Crystal & Space group & System & Method & Remark & Conduction band minimum below the vacuum level [eV] \\
\hline
Sr₂Nb₂O₇(110) slab & #12 & 5.6 Å thick & rMS-RPBEl & - & 1.75 \\
BaMg₂Zn₂Ge₂(11-20) slab & #166 & 4.5 Å thick & HISS & doubtful: this k-mesh is coarse for a metal & 3.05 \\
In₂Ga₃P₂Sb₃(010) slab & #8 & 4.2 Å thick & PBEsol+D3(BJ) & - & 3.55 \\
Pb₂SSe(110) slab & #129 & 12.3 Å thick & TASK & - & 2.06 \\
Cs₂RbScF₆(110) slab & #225 & 9.9 Å thick & HSE06 & - & 1.48 \\
Na2ZnPH & P21/m & (100) surface, 6.0 Å film & PBEsol & - & 1.29 \\
Cs₃Rb₂I₅(100) slab & #12 & 7.6 Å thick & mBEEF & - & 1.90 \\
Cs2Pd3S4 & Fmmm & (110) surface, 5.4 Å film & r2SCAN & - & 3.03 \\
HfSnPtSe6 & R3 & sheet, 2 layers & optB88-vdW & - & 5.01 \\
ecandrewsite (ZnTiO₃) & - & (10-11) surface, 12.5 Å thick & HSE06 & - & 3.07 \\
CuIrS₂(11-20) slab & #166 & 14.3 Å thick & PBEsol & - & 5.02 \\
BaSrSeTe(11-20) slab & #160 & 9.3 Å thick & PBEsol+D3(BJ) & - & 2.39 \\